- the gas-phase protolysis Ta(OH)Br4 + H2O → Ta(OH)2Br3 + HBr: PBE0-D3(BJ)//ωB97X-D3(BJ) (remark: the same calculation in ωB97M-V missed its lab check on activation energies) enthalpy of activation at 298 K (singlet pathway, from separated reactants) 1.1 kJ/mol
- ligand redistribution Ta(CH3)3I2(g) + Al(CH3)3(g) → Ta(CH3)4I(g) + Al(CH3)2I(g): PW6B95-D3(BJ)//ωB97X-D3(BJ) (remark: not checked against measurements; the saddle lies below the separated products; a lower saddle may exist) enthalpy of activation at 298 K (singlet pathway, from separated reactants) -20.6 kJ/mol
- gas-phase protolysis Cu(iPr-amd) + (CH3)3CNH2 → Cu((CH3)3CNH) + HiPr-amd, HiPr-amd: N,N'-diisopropylacetamidine, iPr-amd: N,N'-diisopropylacetamidinate: PW6B95-D3(BJ)//ωB97X-D3(BJ) (remark: the same calculation in ωB97M-V missed its lab check on activation energies; the saddle lies below the separated products) enthalpy of activation at 298 K (singlet pathway, from separated reactants) -77.6 kJ/mol
- the gas-phase abstraction SnCl4 + SiCl3 → SnCl3 + SiCl4: CCSD(T)//ωB97X-D3(BJ) (remark: the same calculation in ωB97M-V missed its lab check on activation energies; its basis overbinds saddles with such heavy atoms, so the barrier is probably too low) doublet TS enthalpy relative to isolated reactants (T = 298 K) 16.9 kJ/mol
- the gas-phase oxygen transfer Ir(hfac)(CO) + N2O → IrO(hfac)(CO) + N2, hfac: hexafluoroacetylacetonate: PBE0-D3(BJ)//ωB97X-D3(BJ) (remark: the same calculation in ωB97M-V missed its lab check on activation energies; strong spin-orbit coupling is left out; a far lower saddle may exist) activation enthalpy at 298 K relative to the separated reactants on the triplet surface 82.7 kJ/mol
- gas-phase reaction Hf(MeCp)2(CH3)2 + cyclo[NHSiH2NHSiH2] → Hf(NHSiH2NHSiH2(cyclo[C(CH3)CHCHCHCH]))(MeCp)(CH3)2, second reactant: a molecular model of a silazane ring of two Si; surface modeled: silicon nitride: r2SCAN-D4//ωB97X-D3(BJ) (remark: not checked against measurements; a structure keeps a stray imaginary mode; a lower saddle may exist) enthalpy of activation at 298 K (singlet pathway, from separated reactants) 117.1 kJ/mol
- ligand redistribution WO2Cl2(g) + SiH2I2(g) → WO2ClI(g) + SiH2ClI(g): r2SCAN-D4//ωB97X-D3(BJ) (remark: not checked against measurements) enthalpy of activation at 298 K (singlet pathway, from separated reactants) 92.2 kJ/mol
- gas-phase proton-transfer reaction TaI5 + CH3SH → Ta(CH3S)I4 + HI: PBE0-D3(BJ)//ωB97X-D3(BJ) (remark: the same calculation in ωB97M-V missed its lab check on activation energies; the saddle lies below the separated products) enthalpy of activation at 298 K (singlet pathway, from separated reactants) 4.6 kJ/mol